DFT (r2SCAN) run on Na2ZnS2 (Ibam) finished: ρ = 2.79 g/cm^3, energy relative to competing phases = 10 meV/atom, cohesive energy (E_coh) = 3.08 eV atom⁻¹
r²SCAN+U run on Mn₇O₆F₂ (Cm, no. 8) finished: ρ = 4.87 g/cm^3, energy relative to competing phases = 94 meV/atom
DFT (r2SCAN) run on BaSn₃ (R3̄m, no. 166) finished: ρ = 6.44 g/cm^3, energy relative to competing phases = 61 meV/atom, cohesive energy (E_coh) = 3.42 eV atom⁻¹, DOS(EF) = 0.45 per eV per atom
r²SCAN+rVV10 run on AlSbO₃ (Pcca, no. 54) finished: ρ = 5.18 g/cm^3, energy relative to competing phases = 89 meV/atom, cohesive energy (E_coh) = 5.34 eV atom⁻¹
DFT (PBE) run on K3LuV2O8 (P-3m1) finished: ρ = 3.71 g/cm^3, energy relative to competing phases = -31 meV/atom, cohesive energy (E_coh) = 5.62 eV atom⁻¹
DFT (r2SCAN) run on dilithium tetrachlorozincate (Li₂ZnCl₄) (Fd3̄m, no. 227) finished: ρ = 2.67 g/cm^3, energy relative to competing phases = -4 meV/atom, cohesive energy (E_coh) = 3.18 eV atom⁻¹
DFT (r2SCAN) run on Na₄Cr₃O₆ (R3̄m, no. 166) finished: ρ = 3.87 g/cm^3, energy relative to competing phases = 39 meV/atom, cohesive energy (E_coh) = 4.52 eV atom⁻¹, DOS(EF) = 0.03 per eV per atom
r²SCAN+rVV10 run on CsSb₂ (C2/m, no. 12) finished: ρ = 4.84 g/cm^3, energy relative to competing phases = -17 meV/atom, cohesive energy (E_coh) = 2.57 eV atom⁻¹
r²SCAN+rVV10 run on Pd₄Te₃ (R3̄m, no. 166) finished: ρ = 9.40 g/cm^3, energy relative to competing phases = 81 meV/atom, cohesive energy (E_coh) = 3.92 eV atom⁻¹, DOS(EF) = 0.61 per eV per atom
DFT (r2SCAN) run on AgV₃S₆ (P31m, no. 157) finished: ρ = 3.75 g/cm^3, energy relative to competing phases = 30 meV/atom, cohesive energy (E_coh) = 4.39 eV atom⁻¹
r²SCAN+rVV10 run on NaCrON (I2₁2₁2₁, no. 24) finished: ρ = 3.36 g/cm^3, energy relative to competing phases = 207 meV/atom, cohesive energy (E_coh) = 4.39 eV atom⁻¹, DOS(EF) = 0.16 per eV per atom
PBE+D3 run on P2NH3I4 (P1) finished: ρ = 3.87 g/cm^3
DFT (r2SCAN) run on Na2S (Pmm2) finished: ρ = 1.87 g/cm^3, cohesive energy (E_coh) = 2.91 eV atom⁻¹ [expt.: Na2S (C1, Fm-3m): density = 1.856 g/cm³; Na2S (Fm-3m): cohesive energy = 2.94 eV per atom (heats of formation)]
DFT (PBE) run on EuTa₂O₆ (C2/m, no. 12) finished: ρ = 7.58 g/cm^3, energy relative to competing phases = 26 meV/atom, cohesive energy (E_coh) = 7.07 eV atom⁻¹, DOS(EF) = 0.22 per eV per atom
DFT (r2SCAN) run on Hf₃Ni₃Pb₂Bi (Imm2, no. 44) finished: ρ = 12.56 g/cm^3, cohesive energy (E_coh) = 4.92 eV atom⁻¹, DOS(EF) = 0.30 per eV per atom
DFT (r2SCAN) run on VSeS (P3m1) finished: ρ = 4.47 g/cm^3, energy relative to competing phases = 44 meV/atom, cohesive energy (E_coh) = 4.32 eV atom⁻¹, DOS(EF) = 0.29 per eV per atom